Within ωB97X-D3(BJ), gaseous OsF6⁻ (quartet, anion of: osmium hexafluoride) is found to have an Os Hirshfeld charge of 0.64 e, a Hirshfeld net atomic charge on each fluorine of -0.27 e, a Hirshfeld spin density on Os of 2.23 and a Hirshfeld atomic spin population of each F of 0.13. Sn_6 supported on the 0.25 ML (2×2) phase of hcp-bound O on Ru(0001) (unreacted with the surface) was studied in PBEsol (remark: the same calculation in r2SCAN+rVV10 missed its lab check; a larger cell may hold a lower, longer shape), where its energy of the heaped or upright form less the flat-lying form equals 0.99 eV.